DFT results

[DFT (r2SCAN)] Ru interstitial in a-TeO2, q = +3, midgap Fermi level, mean over the most stable site in each supercell (remark: not checked against measurements; a learned potential made the glass): solution energy relative to bulk Ru = 1.56 eV, solution energy relative to a free Ru atom = -4.71 eV
[PBEsol on r²SCAN geometries] ScAl (Pm-3m), Si on Al's site, rich limits set by the pure elements or spontaneous vacancies, ignoring other compounds (remark: not checked against measurements): heat of solution of bulk silicon at the Sc-rich limit = -1.06 eV, heat of solution of bulk silicon at the Al-rich limit = -0.13 eV